Simulation summary

1. pristine Ni(111), ordered monolayer of the alkyne C8H6 (R-C≡CH → RCC* + ½ H2, R = phenyl), grafting density 3.21 molecules/nm², 1 per simulation cell: rev-vdW-DF2 (remark: not checked against measurements; uncertain by about 0.2 μB) adsorption-induced change in the spin magnetic moment of the ferromagnetic slab -1.2 μB per molecule